reaction Cu(hfac)(cod)(g) + 3 AlH3(N(CH3)3)(g) → CuAl2(s) + AlH2(hfac)(g) + cod(g) + 3 N(CH3)3(g) + 7/2 H2(g), cod: 1,5-cyclooctadiene, hfac: hexafluoroacetylacetonate
functional: RPBE//rev-vdW-DF2
remark: this method missed its lab check, putting depositions too far uphill
ΔE_el for the reaction: -2.18 eV
reaction free energy ΔG(T = 200 °C, p_i = 1 bar for each gas): -5.16 eV
reaction free energy ΔG(T = 300 °C, p_i = 1 bar for each gas): -5.73 eV
reaction free energy ΔG(T = 400 °C, p_i = 1 bar for each gas): -6.31 eV

reactant complex of the gas-phase oxidative addition Rh(MeCp) + CH3CH2I → Rh(C2H5)(MeCp)I, triplet
functional: PW6B95-D3(BJ)//ωB97X-D3(BJ)
remark: not checked against measurements
H − H(separated reactants) at 298 K: -93.6 kJ mol⁻¹

rutile GeO₂ [P4₂/mnm, tetragonal], Cd-on-Ge substitution, in its lowest form at each charge
functional: HSE06 hybrid DFT
remark: not checked against measurements
Ω_rel for q = -2 with E_F at the valence-band maximum: 16.2 Å^3
relaxation volume in charge state -2 with the Fermi level at the conduction band minimum: -0.7 Å^3
dΔE_f/dε for (001) in-plane biaxial strain (positive in tension), q = -2, ε_F = 0 at the VBM: -282 meV/%
rate of change of formation energy with axial tensile strain, stress applied along [100] only, charge -2, electron chemical potential at the valence band maximum: -77 meV/%

S replacing O near the interface of amorphous HfO₂ on a single MoS₂ layer, 1.4 Å into the amorphous HfO2 from interface 2, at a site bonded to 3 Hf
functional: HISS
remark: one site in one model; a nearby site is lower; a lower state of another sort isn't counted; includes a wider rearrangement of the stack; its depth differs with its charge; the same calculation in HSE06 missed its lab check
defect effective U parameter centered on charge state +3: -0.80 eV